{"compound": "NbRh2Al", "space_group": "P4/mmm", "system": "neutral Rh-on-Al antisite, 32-atom cell, from the pure elements", "method": "PET-OMAD-S (machine-learned potential)", "formation energy [eV]": 3.0}
{"compound": "Ga7P3As4", "space_group": "Imm2", "system": "neutral As vacancy (site 4 of 4), 28-atom cell, from the pure elements", "method": "r2SCAN", "formation energy [eV]": 3.5}